Calculations on the band of the twist of SiH2 bonded to N and O (one mode per cell) at the reacting site after the step O-SiMe3* + SiH2(NEt2)2 → O-SiH2(NEt2)* + SiMe3(NEt2) (earlier: SiMe3(NMe2) binds at O-H and loses NMe2 as HNMe2) on OH-terminated α-cristobalite SiO2(101) with 4.9 single Si-OH groups per nm² (1.6 nm² cell) with r2SCAN+rVV10 (remark: the product may have lower forms) yield an assigned motion's contribution to the vibrational band of 75 %.
With rev-vdW-DF2, we obtain for NO adsorbed on Mo(110) precovered with 1.1 PhMe per nm² (1.75 nm² cell) (remark: this method missed its lab check on clean surfaces; the clean surface's cell may differ in width) a change in adsorbate binding energy from the clean surface (positive = weakened, negative = strengthened) of -0.04 eV.
With HSE, we obtain for Mg on Zr's site next to Ta on Zr's site in monoclinic ZrO2 (space group P21/c) (charge -2, spin 1/2, about C1 symmetry) a N↑ − N↓ summed over all Mg atoms of 0.00 electrons, a N↑ − N↓ summed over all O atoms of 0.24 electrons, a N↑ − N↓ summed over all Ta atoms of 0.64 electrons and a N↑ − N↓ summed over all Zr atoms of 0.12 electrons.
Calculations on an interstitial H atom complexed with a substitutional Mg impurity at the Hf site in HZO (space group Pc, monoclinic) (net spin 1 μB at charge +2 and 0 μB at charge +1, in a metastable form at charge +1) with r²SCAN (remark: one charge would lose its carrier to a band; the host itself traps this carrier about as well; this method missed its lab check) yield an ε(2+/+) − Ev of -0.12 eV and an Ec − ε(2+/+) of 4.58 eV.
With r²SCAN, we obtain for an O atom (bonded to 3 In at 2.04 to 2.10 Å) in amorphous indium-zinc oxide (1:2 In:Zn) (defect-free, quenched sample 5) (remark: such values missed their lab check; a learned potential made the glass; the sign means little, as η is near 1) a nuclear quadrupole coupling constant C_Q of ¹⁷O of 4.25 MHz and an electric-field-gradient (EFG) asymmetry η of 0.96.
With r²SCAN, we obtain for an O atom (bonded to 1 In, 1 Ga and 2 Zn; 2.35 Å from the defect) at an O vacancy holding one H (charge -1; as H on metal; the missing O was bonded to 3 In and 1 Zn; nearest metals In at 2.0 Å, In at 2.1 Å, Zn at 2.4 Å, Zn at 3.2 Å and Zn at 3.2 Å) in a-InGaZnO (In:Ga:Zn = 2:1:3) (remark: not checked against measurements; a learned potential made the glass; it may ionize in a larger cell; metals trap two of the electrons, and in HSE06 such forms are almost never as stable as charge +1; includes a lasting rearrangement of the glass; without the cell's charged background, about 0.2 eV higher per unit of positive charge; with the core hole its sign may differ) an initial-state O 1s core-level shift (CLS) from the mean O binding energy in the defect-free film of 0.45 eV and an initial-state O 1s core-level binding energy shift relative to the same atom in the defect-free structure of 0.64 eV.
With PBEsol on HSE06 geometries, we obtain for an interstitial H atom complexed with a substitutional Ge impurity at the Al site in wurtzite aluminum nitride (charge +1, spin 1/2, about Cs symmetry, nucleus: Al with 4 N at 1.87 to 1.92 Å, 4.04 Å from the atom with the most spin, mean of 2 alike) (remark: this charge is never the stable one; the isotropic part lacks core polarization) an isotropic ²⁷Al HFCC of 19.4 MHz and an axial part b of the aluminum-27 hyperfine interaction (A∥ = A_iso + 2b) of 1.99 MHz.
Calculations on the protolytic equilibrium [Fe(C6H6O7)(H2O)3] ⇌ [Fe(C6H5O7)(H2O)3]⁻ + H⁺ in aqueous medium (ligand, in any protonation state: citrate) with ωB97M-V/C-PCM//B3LYP-D4 with no outer waters and a literature proton hydration energy (remark: the same calculation in ωB97M-V/SMD missed its lab check) yield a negative base-10 logarithm of the acid dissociation constant at 25 °C of 4.5.
Calculations on the TaBr5···PH3 precursor complex on the gas-phase protolysis pathway to Ta(PH2)Br4 + HBr (singlet) with ωB97X-D3(BJ) yield an entropy minus the summed entropies of the isolated reactants, all at 1 bar and 298 K of -150.4 J/(mol K) and a Hirshfeld charge of the first reactant fragment of -0.24 e.
Calculations on an O atom (bonded to 2 In, 1 Ga and 1 Zn; 2.15 Å from the defect) at an O vacancy with one H 6.0 Å away (charge -1; as H on metal; the missing O was bonded to 1 In and 2 Ga; the metals nearest to the vacant site are In at 2.0 Å, Zn at 2.3 Å, Ga at 2.5 Å, Ga at 3.0 Å and In at 3.1 Å) in amorphous In-Ga-Zn oxide (In:Ga:Zn = 2:3:1) with r²SCAN (remark: not checked against measurements; a learned potential made the glass; it may ionize in a larger cell; metals trap two of the electrons, and in HSE06 such forms are almost never as stable as charge +1; without the cell's charged background, about 0.2 eV higher per unit of positive charge; with the core hole its sign may differ) yield an initial-state O 1s core-level shift (CLS) from the mean O binding energy in the defect-free film of 0.13 eV and an initial-state O 1s core-level binding energy shift relative to the same atom in the defect-free structure of 0.68 eV.
With LAK on r2SCAN geometries, we obtain for an O atom (bonded to 1 In and 2 Ga; to 2 In and 2 Ga without the defect; 3.36 Å from the defect) at an O vacancy holding one H (charge -1; as H on metal; the missing O was bonded to 3 In and 1 Zn; nearest metals In at 1.7 Å, Zn at 1.7 Å, In at 2.1 Å, In at 2.5 Å and Ga at 3.6 Å) in amorphous InGaZnO4 (remark: such values missed their lab check; a learned potential made the glass; it may ionize in a larger cell; metals trap two of the electrons, and in HSE06 such forms are almost never as stable as charge +1) a nuclear quadrupole coupling constant C_Q of ¹⁷O of -3.11 MHz.
With r2SCAN on r2SCAN+rVV10 geometries, we obtain for reacted SiH2Cl2 (split into ClH2Si (on O) and Cl (on Al)) on bare a-Al2O3 (coverage 0.90 per nm²) (remark: one small patch, and a learned potential made the glass; other products may be lower) a change in vacuum level on adsorption (after minus before) of 0.15 eV.